We ran hybrid DFT (HSE06) on Pt2In (P6_3/mmc) (-2% biaxial strain in the (0001) plane) and found that its DOS near EF (about ±0.2 eV) is 0.196 states/eV per atom, its energy difference ΔE with respect to the unstrained lattice is 18.71 meV per atom and its ⟨σ∥⟩ (tension positive) is -9.260 GPa. We ran DFT-LDA on Au4Ga3Bi3 (P3m1) (+0.5% biaxial strain in the (0001) plane) and found that its DOS near EF (about ±0.2 eV) is 0.409 states/eV per atom. When Hf4MoN4 (I4/m) is calculated with r2SCAN+SOC, the DOS near EF (about ±0.2 eV) is 0.176 states/eV per atom. When Sc3Pt2Ga (Immm) (+0.5% biaxial strain in the (010) plane) is calculated with DFT (r2SCAN), the DOS near EF (about ±0.2 eV) is 0.488 states/eV per atom, the energy difference ΔE with respect to the unstrained lattice is 0.347 meV per atom and the ⟨σ∥⟩ (tension positive) is 0.715 GPa. When Ba2Zn2GeSn (P-6m2) (-1.5% uniaxial strain along [0001]) is calculated with DFT (r2SCAN), the DOS near EF (about ±0.2 eV) is 0.201 states/eV per atom and the σ_uniaxial (tensile > 0) is -0.717 GPa. When Pt2SiGe2 (R3m) is calculated with hybrid DFT (HSE06), the DOS near EF (about ±0.2 eV) is 0.250 states/eV per atom. When CaIrInSn (Cmc2_1) (at 2 GPa) is calculated with DFT (r2SCAN), the DOS near EF (about ±0.2 eV) is 0.423 states/eV per atom, the arithmetic mean of the Voigt and Reuss shear moduli is 42.89 GPa, the isotropic Young's modulus in the Voigt–Reuss–Hill (VRH) scheme is 111.4 GPa, the Poisson's ratio νH in the Hill approximation is 0.298, the longitudinal sound velocity vl (polycrystalline) is 4.101 km/s and the transverse sound velocity vt of the polycrystalline aggregate is 2.198 km/s. We ran WC on LaNiSb (P63/mmc) and found that its DOS near EF (about ±0.2 eV) is 0.528 states/eV per atom. We ran DFT (PBEsol) on niobium (+1.6% biaxial strain in the (110) plane) and found that its DOS near EF (about ±0.2 eV) is 1.514 states/eV per atom, its ⟨vF⟩ is 5.564 10⁵ m/s, its energy difference ΔE with respect to the unstrained lattice is 3.059 meV per atom and its ⟨σ∥⟩ (tension positive) is 1.458 GPa. We ran DFT-LDA on HfRh2P2 (P-3m1) and found that its DOS near EF (about ±0.2 eV) is 0.496 states/eV per atom. When TaNiAgAl (F-43m) is calculated with DFT (r2SCAN), the DOS near EF (about ±0.2 eV) is 0.547 states/eV per atom and the ⟨vF⟩ is 3.254 10⁵ m/s. We ran DFT-LDA on CrCoTe (Cmcm) (at 4 GPa) and found that its DOS near EF (about ±0.2 eV) is 0.540 states/eV per atom. When LaAgSbF (P4/nmm) (-3% uniaxial strain along [001]) is calculated with MS-B86bl, the DOS near EF (about ±0.2 eV) is 0.031 states/eV per atom. We ran TPSS on Ti3W (Immm) and found that its DOS near EF (about ±0.2 eV) is 1.366 states/eV per atom and its ⟨vF⟩ is 2.649 10⁵ m/s. We ran DFT-LDA on Mn3Fe2Ni (P3m1) and found that its DOS near EF (about ±0.2 eV) is 2.000 states/eV per atom, its DOS spin polarization near EF is 2.41 % and its largest on-site spin moment is 2.586 Bohr magnetons. We ran DFT (r2SCAN) on Zr3O (P6_322) (+0.5% biaxial strain in the (0001) plane) and found that its DOS near EF (about ±0.2 eV) is 0.631 states/eV per atom, its energy difference ΔE with respect to the unstrained lattice is 0.706 meV per atom and its ⟨σ∥⟩ (tension positive) is 1.299 GPa.